Q: What does r2SCAN+rVV10 give for PaSn2Br8 (C2/m)?
A: The V/N is 35.2 A^3/atom.